boron nitride (F4̄3m, #216), Gaᵢ migration, path: the lowest for long-range travel, charge +1 by DFT (PBEsol) (remark: a rival form or path lies close; not checked against measurements) -> pressure derivative of the migration barrier, dE_m/dP 0.1 Å³, rate of change of the diffusion barrier with equibiaxial tensile strain in the (001) plane, lowest value over orientations -76 meV/%, dE_m/dε for in-plane biaxial strain, (001) plane (ε > 0 in tension, max. over orientations) 114 meV/%, min. dE_m/dε over orientations (uniaxial stress ∥ [110], tensile ε > 0) -291 meV/%, (∂Em/∂ε)_max over orientations, uniaxial stress along [110], tension positive 238 meV/%
amorphous InGaZnO4 of low density (5.53 g/cm³), In atom (bonded to 5 O; to 6 O without the defect; 3.74 Å from the defect) at interstitial H (charge +1; as a hydroxyl; nearest metals In at 2.5 Å, In at 2.6 Å, Ga at 2.9 Å, In at 3.2 Å and In at 3.5 Å) by HSE06 on r2SCAN geometries (remark: such values missed their lab check, which had only other elements; a learned potential made the glass) -> indium-115 quadrupolar coupling C_Q -375 MHz
hexagonal gallium nitride, manganese–arsenic defect pair (MnGa–AsN), most stable geometry for each charge state by HSE06 hybrid DFT (remark: not checked against measurements) -> shift of the defect formation energy on -1.5% hydrostatic volume change, q = +1, Fermi level pinned at the valence band maximum 288 meV, shift of the defect formation energy on +1.5% hydrostatic volume change, q = +1, Fermi level pinned at the valence band maximum -281 meV, strain-induced shift in formation energy under -2% in-plane biaxial strain on (001), q = +1, EF = E_VBM 796 meV, strain-induced shift in formation energy under +2% in-plane biaxial strain on (001), q = +1, EF = E_VBM -630 meV, change in defect formation energy at -1% strain under uniaxial stress along [100] for charge state +1, most favorable orientation, Fermi level at the VBM 130 meV, change in defect formation energy at +1% strain under uniaxial stress along [100] for charge state +1, most favorable orientation, Fermi level at the VBM -144 meV
orthorhombic strontium bismuth tantalate (Cmc2₁, #36), tin dopant on a tantalum site (SnTa) by r2SCAN meta-GGA -> N_unpaired (q = +1) 0.0, N_unpaired (q = 0) 1, N_unpaired (q = -1) 0.0
Hf at the Σ3 (112)[1-10] symmetric tilt grain boundary in fcc Cu, substituting for Cu on the boundary plane, one solute atom per 0.63 nm² by r2SCAN meta-GGA (remark: this method missed its lab check) -> segregation energy ΔE_seg from a bulk Cu substitutional site (negative if bound) -0.21 eV
amorphous multicomponent oxide with In, Ga and Zn cations in a mole ratio of 1:1:2, O atom (bonded to 1 Ga and 2 Zn; to 1 Ga and 3 Zn without the defect; 1.65 Å from the defect) at interstitial H (charge +1; as a hydroxyl; nearest metals Zn at 2.4 Å, Zn at 2.6 Å, Zn at 2.8 Å, Ga at 2.9 Å and In at 3.0 Å) by r2SCAN meta-GGA (remark: not checked against measurements; a learned potential made the glass; includes a lasting rearrangement of the glass; without the cell's charged background, about 0.2 eV higher per unit of positive charge; with the core hole its sign may differ) -> initial-state contribution to the O 1s binding energy shift from the average over O atoms in the defect-free film 0.04 eV, initial-state O 1s core-level binding energy shift relative to the same atom in the defect-free structure -0.41 eV
the reactant complex of the gas-phase ligand exchange TaHCl4 + AlH3 → TaH2Cl3 + AlH2Cl, singlet by r2SCAN-D4//ωB97X-D3(BJ) (remark: not checked against measurements) -> ΔH(298 K) relative to separated reactants -124.5 kJ mol⁻¹
monoclinic HfO2 (P21/c), interstitial Fe, net spin 3 μB at charge +3 and 4 μB at charge +2 by HISS (remark: a lower electronic state was found; such values missed their lab check) -> vertical emission energy for recombination of a conduction band electron with the defect in charge state +3 2.92 eV, vertical optical transition energy for electron ionization at q = +2 5.90 eV
Pca2₁ ZrO₂ with Ba on 6.25% and Ta on 12.5% of the cation sites, no applied stress, Zr₂₆Ta₄Ba₂O₆₄ quasirandom supercell (one configuration), homogeneous reversal via polar-spacer layer interchange by r2SCAN+rVV10 -> average relative displacement of anions and cations on polarization reversal 0.539 Å, path-averaged dynamical charge of the anion -1.94 e
bare Ge(100), with buckled dimers (p(2×2)), Cl atom (bonded to B, and to Ge of the surface) of intact adsorbed BCl3, coverage 0.78 per nm² by r2SCAN ΔSCF on r2SCAN+rVV10 geometries (remark: not checked against measurements; partly dissociated, with a bond stretched by over 18%; at best metastable, as a reacted form is lower) -> chemical shift ΔEb of the chlorine 2p3/2 binding energy relative to chlorine bonded to boron in BCl₃ vapour -3.32 eV, ΔBE_initial(Cl 2p3/2) vs. Cl bonded to B in BCl₃(g) -0.42 eV, Cl 2p3/2 BE shift due to final-state effects, referenced to Cl bound to B in BCl₃ vapor -2.90 eV
amorphous In-Ga-Zn oxide (In:Ga:Zn = 1:4:1), O atom (bonded to 1 In, 2 Ga and 1 Zn at 1.88 to 2.18 Å), defect-free, quenched sample 8 by r2SCAN meta-GGA (remark: such values missed their lab check; a learned potential made the glass) -> NQCC C_Q for ¹⁷O 1.65 MHz, electric field gradient asymmetry parameter 0.89
gallium zinc oxide (amorphous, 5 Ga per 1 Zn), Ga atom (bonded to 5 O; 3.80 Å from the defect) at interstitial H (charge +1; as a hydroxyl; nearest metals Ga at 2.4 Å, Ga at 2.4 Å, Ga at 2.8 Å, Ga at 3.0 Å and Ga at 3.1 Å) by r2SCAN meta-GGA (remark: such values missed their lab check; a learned potential made the glass) -> ⁷¹Ga quadrupolar coupling constant C_Q -15.8 MHz, electric field gradient asymmetry parameter 0.53
reaction AlH(Cp)* → Al(Cp)* + H* on Al/Cu-terminated θ-CuAl2(101) by rev-vdW-DF2 (remark: this method puts whole depositions too far uphill) -> reaction energy with each species adsorbed separately -0.19 eV
acid hydrolysis of the Mo–O bond in the MoO₃ cluster model MoO₂(OH)-OMoO₂OH by aqueous H₃O⁺, no added explicit waters, c(etchant) = 1 mol dm⁻³, via hydrolysis by r2SCAN-D4/SMD//B3LYP-D4 (remark: this method missed its lab check; rough, as its top isn't a saddle; the metal has fewer neighbors than in many solids, so may react far more easily than its film; the metal may hold too few waters; with so few waters the barrier may be far off; ωB97M-V's barriers on metals are below measured ones; forms with a further bridge, which can be much lower, were left out) -> Gibbs energy of activation at 25 °C taken as the largest increase from the reactants or any preceding minimum 48.7 kJ mol⁻¹, log10 of the Eyring rate constant per bond (s⁻¹) at 25 °C and 1 M etchant 4.3
single-silanol-terminated (101) surface of α-cristobalite SiO₂ with a hydroxyl density of 4.9 nm⁻², etch step (*O)ZrF3 + HF(g) → *OH + ZrF4(g) (HF breaking the last Zr-O back bond; once the site has reacted with 2 HF; Zr in place of the reacting Si atom; the site also has a dative bond to *OH), simulation cell of 1.63 nm² by HSE06-D3(BJ)//r2SCAN+rVV10 -> computed electronic band gap of the thin slab prior to the step, with surface states included 7.63 eV, slab HOMO energy vs. vacuum before the reaction step -9.45 eV, lowest unoccupied orbital energy of the initial slab on the absolute vacuum scale -1.83 eV, computed band gap Eg of the thin slab after reaction (surface states included, any gas-phase product removed) 7.45 eV, highest occupied eigenvalue of the reacted slab, referenced to the vacuum level, with no gas-phase products present -8.79 eV, vacuum-referenced energy of the slab's lowest unoccupied state after reaction and desorption of any volatile product -1.34 eV
wurtzite Al₀.₆₇Sc₀.₃₃N co-doped with Zn (8.33% of cation sites) and Hf (8.33% of cation sites), zero stress, one Al₂₄Sc₁₆Hf₄Zn₄N₄₈ SQS supercell, best unconstrained minimum-energy path found for switching 48 f.u. by HSE06 on r2SCAN+rVV10 geometries (remark: not checked against measurements) -> polarization switching barrier 37.2 meV per formula unit
rutile titanium dioxide, vacancy–magnesium defect pair (VO–MgTi), charge -1, spin 1/2, about C1 symmetry, nucleus: Ti with 6 O at 1.91 to 2.03 Å, 3.53 Å from the atom with the most spin, mean of 2 alike by DD-PBE0 on HSE06 geometries (remark: hardly checked against measurements for such a metal; the orbital term is left out, and may be large) -> dipolar hyperfine constant T for ⁴⁷Ti (A∥ = a_iso + 2T) -0.41 MHz
β-Ga2O3 (C2/m), interstitial H next to interstitial O, net spin 0 μB at charge +1 and 1 μB at charge 0 by DD-r2SCAN (remark: a lower electronic state was found; one charge is never the lowest (negative U); such values missed their lab check) -> vertical optical transition energy for electron ionization at q = 0 5.36 eV
F diffusing along the Σ7 (321) grain boundary with symmetric tilt about [1̄11] in face-centred cubic Ir by DFT (PBEsol) (remark: the same calculation in r2SCAN missed its lab check) -> migration energy of the substitutional fluorine–iridium vacancy complex along [1̄11] 1.94 eV, migration energy of the substitutional fluorine–iridium vacancy complex along [14̄5] 1.94 eV, Em of interstitial F along [1̄11] 0.58 eV, Em of interstitial F along [14̄5] 1.54 eV
Re monomer on bare ZrN(100), non-reacted adsorption configuration by RPBE (remark: the same calculation in r2SCAN+rVV10 missed its lab check) -> adatom binding energy Eb, free-atom reference (positive = bound) 3.41 eV
Mg-doped SiGe (F-43m, 6.25% of Ge sites substituted, 1.5×10²¹ cm⁻³), long-range-ordered alloy, regularly spaced neutral dopants, constrained to the pristine r2SCAN cell, no SO coupling by r2SCAN meta-GGA (remark: not checked against measurements) -> cell volume times rms matrix element of the dopant potential between valence states separated by 0.80 Å⁻¹ and lying 0.36 eV from the band edge 210 eV Å³
NbSi2 (P6222), free-standing 1.2 nm thick (10-10) film, 17 atomic layers, both faces Si-terminated and cut 0.66 Å above the next Si layer, 300 K, current along [0001] by PBEsol on rescaled r2SCAN geometries (remark: not checked against measurements) -> ballistic conductance per unit width at E − EF = -0.2 eV 3.51 G₀/nm, ballistic conductance per unit width at E − EF = -0.1 eV 4.25 G₀/nm, ballistic conductance per unit width at E − EF = +0.1 eV 4.91 G₀/nm, ballistic conductance per unit width at E − EF = +0.2 eV 3.53 G₀/nm
gaseous SiBr(OMe)3, name: bromotrimethoxysilane by CCSD(T)//ωB97X-D3(BJ) (remark: not checked against measurements) -> first vertical ionization energy 10.65 eV, IP_ad 9.96 eV
HfZrO4 (Pc), Mg on Hf's site next to a vacancy of O, on the O site with 2 Hf + 1 Zr neighbours at a mean 2.11 Å, net spin 0 μB at charge +2 and 1 μB at charge +1 by HSE06 hybrid DFT (remark: one charge is never the lowest (negative U)) -> configuration-coordinate difference ΔQ between the q = +2 and q = +1 equilibrium geometries 6.23 amu^½ Å, maximum atomic displacement between charge states +2 and +1 0.83 Å